First-principles data

DFT (PBEsol) gives a (110) slab of CoFe (Pm-3m) (4.0 Å film) a surface energy of 2.6 J m⁻².

DFT (r2SCAN) predicts that the (10-11) surface of Ag2ZrCl6 (R-3) (10.9 Å film) has an electron affinity (EA) of 4.3 eV.

DFT (r2SCAN) predicts that a neutral vacant As site (site 5 of 5) in InGa6As5Sb2 (Imm2) (28-atom cell, from the pure elements) has an energy of formation of 3.2 eV.

MS-B86bl gives a neutral vacant W site in WGa4 (Im-3m) (40-atom cell) a theoretical energy gap between occupied and unoccupied states of 0.000 eV.

DFT-LDA predicts that a neutral Sn-on-In antisite (site 2 of 4) in In9Sn2Bi (P4/mmm) (24-atom cell, from the pure elements) (remark: doubtful: it includes the strain energy of another functional's geometry) has an energy of formation of 0.1 eV.

DFT (r2SCAN) gives V2CoNi2Si4 (I4mm) a compression modulus of 182 GPa.

DFT (PBEsol) gives Bi on the Zr site in ordered Hf0.75Zr0.25O2 (I-42m) (1 in 5) a substitution energy of 8.1 eV.

DFT (r2SCAN) gives Se substituting for Cl in PbFCl-type CaHCl (P4/nmm) (1 in 16) a substitution energy of 3.1 eV.

SevenNet-0 (machine-learned potential) gives ordered MnAl0.5Ga2.5 (C222) a V/N of 15 Å³/atom.

DFT (r2SCAN) gives a (110)-oriented slab of Hf2MnRh (about 9 Å thick, with Ir for the outermost Mn) a vacuum work function of 4.4 eV.

Experimentally, SnS (Pnma) has an ionisation energy of 4.71 eV (single crystal, 300 K, XPS). HISS gives an ultrathin sheet of SnS (tin monosulfide) (Cmc21) (3 layers) an ionization potential (IP) of 5.2 eV.

vdW-DF3-opt2 predicts that a neutral Sc antisite on the Pt site (5-fold site) in Sc2Pt3CuSi4 (P-4m2) (40-atom cell) has a DOS within ~0.4 eV of EF of 0.450 states/eV per atom.

When bulk VOCl (Pmmn) is measured, the band gap is 2.1 eV. hybrid DFT (HSE06) predicts that an ultrathin sheet of VOCl (vanadium(III) oxychloride) (Pmmn) (2 layers) has a theoretical VBM–CBM gap of 2.4 eV.

DFT (r2SCAN) gives the (110) surface of HfAuCuZn (F-43m) (8.9 Å film) a mean nearest-neighbour (NN) spacing of 2.626 Å, a separation of the film's two opposite outermost atomic planes of 7.663 Å and a shortest interatomic contact of 2.554 Å.

DFT (r2SCAN) gives SrNiSi2 (R-3m) a lattice parameter a of 3.909 Å, a c-axis lattice parameter of 17.17 Å, a density of 4.439 g/cm³, a mean nearest-neighbour (NN) spacing of 2.551 Å and a shortest interatomic contact of 2.346 Å.

DFT (r2SCAN) gives a (100) slab of SrYSb (I4/mmm) (9.5 Å film) a mean nearest-neighbour (NN) spacing of 3.264 Å, a separation of the film's two opposite outermost atomic planes of 7.696 Å and a shortest interatomic contact of 3.154 Å.